Computed values

With HSEsol, we obtain for MgZn₂S₂Se (space group #44) a theoretical smallest valence-to-conduction band gap at the same k-point of 3.031 eV and a directionally averaged hole effective mass (harmonic mean) of 0.477 m0.
Calculations on the (100) surface of RbAgO2 (space group C2/c) (16.3 Å film) with HSE06 hybrid DFT yield a theoretical smallest valence-to-conduction band gap at the same k-point of 2.506 eV.
With HISS, we obtain for the (10-11) surface of ilmenite-type ZnTiO₃ (film thickness 4.2 Å) a theoretical smallest valence-to-conduction band gap at the same k-point of 5.683 eV. Experiment gives bulk ZnTiO3 (R-3) a band gap of 3.1 eV.
With r2SCAN meta-GGA, we obtain for a (001) film of CsAgCl2 (about 11 Å thick, with Au for the outermost Ag) a theoretical smallest valence-to-conduction band gap at the same k-point of 1.983 eV.